First-principles data

Within HSE06-D3//r2SCAN+rVV10, SiH₂Br₂ adsorbed on hydroxylated α-cristobalite SiO₂(101) with 4.9 single Si–OH groups per nm² (coverage 0.61 per nm², intact) (remark: the same calculation in r2SCAN+rVV10 missed its lab check) is found to have an adsorption energy (negative if bound) of -0.57 eV.
SiH2 adsorbed on Si(100)-(2×1), with one H on each dimer atom (coverage 0.85 per nm², intact) was studied in ωB97M-V//r2SCAN+rVV10 (remark: not checked against measurements; at best metastable, as a reacted form is lower in r2SCAN+rVV10), where its adsorption energy (negative if bound) equals -0.94 eV.